Calculated properties

BrCl3GaNa (space group No. 8) (Cm order with 44% unlike pairs) was studied in DFT (r2SCAN), where its volume per atom equals 30 Å3/atom. Within HSE06+D3(BJ), C2HCl5 (space group No. 62) is found to have a me* of 1.87 m_0.